amorphous SiO2 terminated with free OH groups at 1.4 per nm², etch step (*O)SiF3 + HF(g) + HF(g) → *OH + HF(g) + SiF4(g) (HF breaking the last Si-O back bond, with a second HF as the proton's relay; once the site has reacted with 2 HF), initial d(Si-F) = 1.56, 1.57, 1.58 Å and d(Si-O) = 1.59 Å at the reacting Si, 1.59 Å bond broken, cell area 1.45 nm² by r2SCAN+rVV10 (remark: this method missed its lab check on barriers; a higher saddle may lie on the way; one patch of a glass that a learned potential made; one site of one small amorphous model; the surface is metastable, as it has a lower form) -> activation barrier (from the adsorbed state) 0.97 eV, transition-state energy (relative to the separated reactants) -0.28 eV, reverse barrier (from the adsorbed products) 0.68 eV, overall barrier (largest rise from any state to a later one, desorption included) 1.30 eV